Computed values

| formula | symmetry | system | method | remark | result |
|---|---|---|---|---|---|
| sapphire (Al2O3) | - | vacancy on the O sublattice (V_O), charge -1, spin 1/2, about C1 symmetry | DD-PBE0 on HSE06 geometries | this charge is never the stable one | total spin population on the Al atoms 0.70 electrons; total spin population on the O atoms 0.30 electrons |
| wurtzite AlN | P63mc | Al on N's site, charge -1, spin 1/2, about Cs symmetry | DD-PBE0 on HSE06 geometries | - | total spin population on the Al atoms 0.74 electrons; total spin population on the N atoms 0.26 electrons |
| Si-I | - | pair made of a Cr interstitial defect and substitutional Al (Cr_i–Al_Si), charge 0, spin 5/2, about C3v symmetry | HSE06 | - | total spin population on the Al atoms 0.08 electrons; total spin population on the Cr atoms 3.98 electrons; total spin population on the Si atoms 0.95 electrons |
| sinoite (Si2N2O) | - | pair made of a vacancy on the N sublattice and an Al dopant on a Si site (V_N–Al_Si), charge -1, spin 1/2, about C1 symmetry | r2SCAN on HSE06 geometries | - | total spin population on the Al atoms 0.09 electrons; total spin population on the N atoms 0.18 electrons; total spin population on the O atoms 0.07 electrons; total spin population on the Si atoms 0.65 electrons |
| beta-Si3N4 | - | pair made of a C dopant on a N site and an Al dopant on a Si site (C_N–Al_Si), charge +1, spin 1/2, on the N site with 3 Si at a mean 1.73 Å, about C1 symmetry | PBEsol on HSE06 geometries | - | total spin population on the Al atoms 0.06 electrons; total spin population on the C atoms 0.49 electrons; total spin population on the N atoms 0.38 electrons; total spin population on the Si atoms 0.06 electrons |
| wurtzite ZnO | - | pair made of a vacancy on the Zn sublattice and an Al dopant on a Zn site (V_Zn–Al_Zn), charge +1, spin 1, about Cs symmetry | DD-PBE0 on HSE06 geometries | - | total spin population on the Al atoms 0.00 electrons; total spin population on the O atoms 1.95 electrons; total spin population on the Zn atoms 0.05 electrons |
| anatase TiO2 | I41/amd | Al dopant on a Ti site (Al_Ti), charge 0, spin 1/2, about Cs symmetry | DD-PBE0 on HSE06 geometries | a lower, rearranged state exists | total spin population on the Al atoms -0.01 electrons; total spin population on the O atoms 1.05 electrons; total spin population on the Ti atoms -0.04 electrons |
| 4H-SiC | - | pair made of a H interstitial defect and an Al dopant on a Si site (H_i–Al_Si), 4H polytype, charge -1, spin 1/2, on the quasi-cubic site of Si, about Cs symmetry | r2SCAN on HSE06 geometries | this charge is never the stable one | total spin population on the Al atoms 0.01 electrons; total spin population on the C atoms 0.36 electrons; total spin population on the H atoms 0.47 electrons; total spin population on the Si atoms 0.17 electrons |
| Hf1 O4 Zr1 | Pc | Al dopant on a Hf site (Al_Hf), polar orthorhombic phase, Hf and Zr in alternate (001) planes, charge 0, spin 1/2, about C1 symmetry | HSE06 | a lower, rearranged state exists | total spin population on the Al atoms -0.01 electrons; total spin population on the Hf atoms -0.01 electrons; total spin population on the O atoms 1.03 electrons; total spin population on the Zr atoms -0.01 electrons |
| C | Fd-3m | substitutional Al (Al_C), charge 0, spin 1/2, about C3v symmetry | DD-PBE0 on HSE06 geometries | - | total spin population on the Al atoms 0.06 electrons; total spin population on the C atoms 0.94 electrons |
| quartz (SiO2) | P3221 | pair made of a C dopant on a Si site and an Al dopant on a Si site (C_Si–Al_Si), charge +1, spin 1, about C1 symmetry | HSE06 | - | total spin population on the Al atoms -0.01 electrons; total spin population on the C atoms 0.00 electrons; total spin population on the O atoms 2.03 electrons; total spin population on the Si atoms -0.02 electrons |
| antiferrodistortive SrTiO3 | - | Al dopant on a Ti site (Al_Ti), charge +1, spin 1, about C1 symmetry | r2SCAN on HSE06 geometries | some of the distortion may be the host's own | total spin population on the Al atoms -0.02 electrons; total spin population on the O atoms 2.15 electrons; total spin population on the Sr atoms -0.03 electrons; total spin population on the Ti atoms -0.11 electrons |
| baddeleyite-type HfO2 | - | Al dopant on a Hf site (Al_Hf), charge 0, spin 1/2, about C1 symmetry | PBEsol on HSE06 geometries | a lower, rearranged state exists | total spin population on the Al atoms -0.01 electrons; total spin population on the Hf atoms -0.03 electrons; total spin population on the O atoms 1.04 electrons |
| Ga1 In1 O4 Zn1 | P2/m | pair made of interstitial O and an Al dopant on a Ga site (O_i–Al_Ga), Ga and Zn ordered in rows, charge +1, spin 1/2, about Cs symmetry | DD-PBE0 on HSE06 geometries | - | total spin population on the Al atoms 0.00 electrons; total spin population on the Ga atoms 0.00 electrons; total spin population on the In atoms 0.01 electrons; total spin population on the O atoms 0.99 electrons; total spin population on the Zn atoms 0.00 electrons |
| rutile SnO2 | P42/mnm | Al dopant on a Sn site (Al_Sn), charge 0, spin 1/2, about C2v symmetry | HSE06 | - | total spin population on the Al atoms -0.01 electrons; total spin population on the O atoms 1.02 electrons; total spin population on the Sn atoms -0.02 electrons |